Task: estimate the r2SCAN result for Ca₂LaAg₆ (P6/mmm).
Answer: quadrupole coupling size (La) 15.5 MHz, highest NQR line (La) 3.31 MHz, field gradient Vzz (Ag) 8.63 ×10²¹ V/m² and field gradient's asymmetry (Ag) 0.01

Task: estimate the r2SCAN result for ZrTiRh (P4/nmm).
Answer: quadrupole coupling size (Ti) 4.49 MHz, highest NQR line (Ti) 0.962 MHz, field gradient Vzz (Rh) -0.83 ×10²¹ V/m² and field gradient's asymmetry (Rh) 0.00

Task: estimate the r2SCAN result for CaPd₂In₇ (I4/mmm).
Answer: quadrupole coupling size (Pd) 23.5 MHz and highest NQR line (Pd) 7.05 MHz

Task: estimate the r2SCAN result for Sr₂Ni₂Cu₁₅ (R3̄m).
Answer: quadrupole coupling size (Ni) 5.64 MHz and highest NQR line (Ni) 2.82 MHz

Task: estimate the r2SCAN result for Mn2Co4Sn2C (I4/mmm).
Answer: quadrupole coupling size (Co) 28.9 MHz, highest NQR line (Co) 5.72 MHz, field gradient Vzz (Sn) 5.24 ×10²¹ V/m², field gradient's asymmetry (Sn) 0.00, field gradient Vzz (C) -0.28 ×10²¹ V/m² and field gradient's asymmetry (C) 0.00

Q: What does r2SCAN+rVV10 give for Ba₂InO (Cmcm)?
A: The quadrupole coupling size (O) is 1.34 MHz and the highest NQR line (O) is 0.381 MHz.

Task: estimate the r2SCAN+U result for Na3MnCr3O8 (R-3m).
Answer: quadrupole coupling size (Mn) 10.7 MHz, highest NQR line (Mn) 3.18 MHz, field gradient Vzz (Cr) 1.65 ×10²¹ V/m², field gradient's asymmetry (Cr) 0.48, quadrupole coupling size (Cr) 5.98 MHz and highest NQR line (Cr) 3.10 MHz

Q: What does r2SCAN+rVV10 give for BiNi₂Te₂ (R3̄m)?
A: The quadrupole coupling size (Ni) is 2.15 MHz, the highest NQR line (Ni) is 1.07 MHz, the field gradient Vzz (Te) is -2.21 ×10²¹ V/m² and the field gradient's asymmetry (Te) is 0.00.